{"formula": "LaAlO3 in the amorphous state", "case": "reaction Al-O + H2O → Al-OH + H-O of one molecule with one Al-O bond, at one 1.76 Å bond picked for a low transition state and for a low product, with the attacked Al bonded to 4 O, and the leaving O to 2 Al and 1 La at angles of 95° and 121° to the bond", "xc": "PBE0-D3(BJ) on r2SCAN+rVV10 geometries", "remark": "not checked against measurements; a learned potential made the glass; other bonds change too; the search is unsure in glasses with a metal; the energy may include a settling of the glass", "initial-state energy (molecule next to the bond) referenced to the free gas and the bare glass [eV]": -0.48}
{"formula": "amorphous As2Se3", "case": "reaction As-Se + HF → As-F + H-Se of one molecule with one As-Se bond, at one 2.41 Å bond picked as typical, with the attacked As bonded to 3 Se, and the leaving Se to 2 As at an angle of 94° to the bond", "xc": "r2SCAN on r2SCAN+rVV10 geometries", "remark": "not checked against measurements; a learned potential made the glass", "initial-state energy (molecule next to the bond) referenced to the free gas and the bare glass [eV]": -0.30}